Simulation summary

Within r2SCAN shifted to the HSE06 gap, Na2ThP2 (P-3m1, No. 164) is found to have a long-wavelength index of refraction of 2.89, an ε∞ of 8.35, a 589 nm refractive index of 3.67, a double refraction at long wavelengths of 0.340, a birefringence at 589 nm of 0.728 and an optical absorption edge at 1 μm⁻¹ (direct transitions only) of 2.25 eV.
Mg6Ir2Zn (P42/mnm) was studied in DFT (r2SCAN), where its Ir 5d orbital occupancy per atom equals 8.8, its occupied Ir 5d band centre relative to EF equals -2.29 eV, its Zn 3d orbital occupancy per atom equals 10 and its occupied Zn 3d band centre relative to EF equals -7.92 eV.